Calculated properties

With DFT (PBEsol), we obtain for Co21Sn2B6 (space group Fm-3m) a net spin moment of 0.66 Bohr magnetons per atom. As measured, it has a saturation moment per atom of 0.514 μB (tau (Cr23C6 type), per Co atom, extrapolated to 0 K and infinite field).
With DFT (r2SCAN), we obtain for barium tetragermanate-type BaSi$_4$O$_9$ (space group P321, No. 150) a net spin moment of 0.00 Bohr magnetons per atom.
Calculations on O9 V3 Zr1 (space group Cc, No. 9) with r2SCAN+U (remark: the magnetic order is undecided) yield a net spin moment of 0.08 Bohr magnetons per atom.
Calculations on Mg2Rh5GeB2 (space group P4/mbm) with DFT (r2SCAN) yield a net spin moment of 0.00 Bohr magnetons per atom.
Calculations on Cu1 Mn2 O12 P3 (space group P$\bar{1}$, No. 2) with r2SCAN+U (remark: the magnetic order is undecided) yield a net spin moment of 0.33 Bohr magnetons per atom.
With DFT (r2SCAN), we obtain for Co1 S1 Se1 (space group P2$_1$3, No. 198) a net spin moment of 0.33 Bohr magnetons per atom.
Calculations on ζ-dimanganese nitride with DFT (r2SCAN) yield a net spin moment of 0.00 Bohr magnetons per atom.
Calculations on MnTeS (space group P3m1) with r2SCAN+rVV10 yield a net spin moment of 1.03 Bohr magnetons per atom.
Calculations on Se2 Sn1 Ta1 (space group P$\bar{6}$m2, No. 187) with DFT (r2SCAN) yield a net spin moment of 0.00 Bohr magnetons per atom.
Calculations on Al4 Fe5 Mn1 (space group Pmmm, No. 47) with DFT (r2SCAN) yield a net spin moment of 0.00 Bohr magnetons per atom.
Calculations on K$_2$S$_2$O$_6$ (potassium dithionate) (space group P321, No. 150) with DFT (r2SCAN) yield a net spin moment of 0.00 Bohr magnetons per atom.
With hybrid DFT (HSE06), we obtain for Cd1 S2 Zn1 (space group P$\bar{4}$m2, No. 115) a net spin moment of 0.00 Bohr magnetons per atom.
Calculations on pyrite-type ruthenium disulfide (space group Pa$\bar{3}$, No. 205) with DFT (r2SCAN) yield a net spin moment of 0.00 Bohr magnetons per atom.
With DFT (r2SCAN), we obtain for Hf2 O6 Ti1 (space group Pbcn, No. 60) a net spin moment of 0.00 Bohr magnetons per atom.
With DFT (r2SCAN), we obtain for Al2 Na2 S3 Te1 (space group C2, No. 5) a net spin moment of 0.00 Bohr magnetons per atom.
With r2SCAN+U, we obtain for Ba1 Co1 O5 Sm2 (space group Immm, No. 71) (remark: 4f moments left out) a net spin moment of 0.00 Bohr magnetons per atom.
With DFT (r2SCAN), we obtain for ZnAlON (space group Pmn21) a net spin moment of 0.00 Bohr magnetons per atom.
With DFT (r2SCAN), we obtain for yttrium gallium garnet (Y$_3$Ga$_5$O$_{12}$) a net spin moment of 0.00 Bohr magnetons per atom.
With DFT (r2SCAN), we obtain for MnZnSb (space group P21/m) a net spin moment of 0.00 Bohr magnetons per atom.
Calculations on Co1 Mn1 (space group P4/mmm, No. 123) with DFT (PBEsol) yield a net spin moment of 0.00 Bohr magnetons per atom.
With DFT (r2SCAN), we obtain for Ca1 H3 Rh1 (space group Pm$\bar{3}$m, No. 221) a net spin moment of 0.00 Bohr magnetons per atom.
Calculations on α-Pt$_{12}$Si$_5$ with DFT (r2SCAN) yield a net spin moment of 0.00 Bohr magnetons per atom.
Calculations on Tb3Rh2Cd3 (space group P-62m) with DFT (r2SCAN) (remark: 4f moments left out) yield a net spin moment of 0.00 Bohr magnetons per atom.
Calculations on Ga2 Mg1 Te4 (space group I$\bar{4}$, No. 82) with r2SCAN+rVV10 yield a net spin moment of 0.00 Bohr magnetons per atom.
With DFT (r2SCAN), we obtain for Ir1 Zr4 (space group P$\bar{4}$2$_1$c, No. 114) a net spin moment of 0.00 Bohr magnetons per atom.
With r2SCAN+rVV10, we obtain for Ba1 Lu2 O4 (space group Pnma, No. 62) a net spin moment of 0.00 Bohr magnetons per atom.
With DFT (r2SCAN), we obtain for Ba2 Br2 F1 H1 (space group P4/nmm, No. 129) a net spin moment of 0.00 Bohr magnetons per atom.
With DFT (PBEsol), we obtain for L21 Cu$_2$MnSn a net spin moment of 0.95 Bohr magnetons per atom. Experimentally, Cu2MnSn (Fm-3m) has a saturation moment per atom of 1.03 μB (Heusler, 0 K).
With r2SCAN+rVV10, we obtain for Ag$_2$SiO$_3$ (silver metasilicate) (space group P2$_1$2$_1$2$_1$, No. 19) a net spin moment of 0.00 Bohr magnetons per atom.
Calculations on Zr2RhAu3 (space group P4mm) with DFT (r2SCAN) yield a net spin moment of 0.00 Bohr magnetons per atom.
Calculations on B1 H5 Na2 (space group R3m, No. 160) with DFT (r2SCAN) yield a net spin moment of 0.00 Bohr magnetons per atom.
With DFT (r2SCAN), we obtain for K$_3$GaF$_6$ (potassium hexafluorogallate) (space group Fm$\bar{3}$m, No. 225) a net spin moment of 0.00 Bohr magnetons per atom.